r2SCAN ΔSCF on r2SCAN+rVV10 geometries predicts that a surface Hf atom (bonded to 3 O and 3 F, and to Cl of the adsorbate; 2.2 Å below the adsorbate-free surface's top heavy atom) beside intact adsorbed SiMe3Cl on fluorinated monoclinic HfO2(-111), with 18.3 F per nm² (coverage 0.76 per nm²) (remark: its lab check passed, but had no case like this; the surface is metastable, as it has a lower form; a bond of the surface opens; less sure for a transition metal in a compound) has a core-level Hf 4f7/2 binding-energy shift (relative to the substrate's own line) of 0.86 eV, an initial-state part of the Hf 4f7/2 shift (relative to the substrate's own line) of 0.71 eV and a final-state (screening) part of the Hf 4f7/2 shift (relative to the substrate's own line) of 0.15 eV.